Calculated properties

Calculations on a Ga atom (bonded to 4 O; 3.45 Å from the defect) at an O vacancy holding one H (charge +1; as H on metal; the missing O was bonded to 1 In, 1 Ga and 2 Zn; nearest metals Ga at 1.8 Å, Zn at 1.9 Å, In at 2.4 Å, Zn at 2.6 Å and Ga at 3.6 Å) in non-crystalline In–Ga–Zn oxide with [In]:[Ga]:[Zn] = 1:3:2 with HSE06 on r2SCAN geometries (remark: such values missed their lab check; a learned potential made the glass) yield a ⁷¹Ga quadrupolar coupling constant C_Q of 20.6 MHz.

Calculations on V-doped 2H-MoSe2 (P63/mmc) with 3.12% of Mo sites substituted (5.0×10²⁰ cm⁻³) (bulk layered compound, periodic impurities in the neutral charge state, lattice vectors from r2SCAN+rVV10 before doping, SOC off) with TASK on r2SCAN+rVV10 geometries (remark: not checked against measurements; the mass is rough, as the band is strongly mixed) yield a carrier group velocity at the Fermi surface divided by that of the pristine host band, corrected for the array's zone folding of 0.95.

Calculations on a Si monovacancy in zinc-blende Si0.5Ge0.5 (chemically ordered alloy, total spin moment of 2 μ_B in the -2 charge state and 1 μ_B in the -3 charge state) with DFT-r2SCAN (remark: the spin is unsure; one charge would lose its carrier to a band) yield a generalised configuration coordinate offset ΔQ between the -2 and -3 charge states of 2.08 amu^½ Å and a maximum atomic displacement between charge states -2 and -3 of 0.11 Å.

Calculations on substitutional Ca on the Y site in C-type Y2O3 (at the 8a Wyckoff position with 6 O nearest neighbours, average distance 2.28 Å) with r2SCAN with HSE06 band edges + a polaron self-interaction correction (remark: this method missed its lab check on levels) yield an E_ZPL (electron capture, initial charge 0) of 4.65 eV, a structural relaxation energy after a defect of charge 0 captures an electron of 1.04 eV, an average phonon energy for electron capture in charge state 0 of 49 meV, a lower limit of the Huang-Rhys parameter for electron capture at q = 0 of 21.3, a classical electron capture barrier for charge state 0 of 3.11 eV and a free-to-bound emission linewidth at 300 K (electron capture in charge state 0) of 0.62 eV.